Calculated properties

Pb2Tl2S3 (#12), -2% biaxial strain parallel to (001) by vdW-DF-cx => calculated energy gap 0.16 eV